DFT results

At the HSE12s level, MnAl in Pm-3m shows a D(E) averaged from about 0.2 eV below to about 0.2 eV above EF of 0.273 states/eV per atom, an electron spin polarization in an energy window around EF of -56.10 % and a highest spin magnetic moment among all atomic sites of 4.011 μB. Experimentally, MnAl (τ, P4/mmm) has an ordered moment of 1.94 μB (for Mn).
At the r²SCAN level, Co3Ga2Ge2(1 0 0) in Immm (t_film = 5.8 Å) shows a mean distance to the closest neighbouring atom of 2.359 angstrom, a distance between the top and bottom atomic planes of the slab of 4.432 angstrom and a shortest interatomic distance of 2.271 angstrom.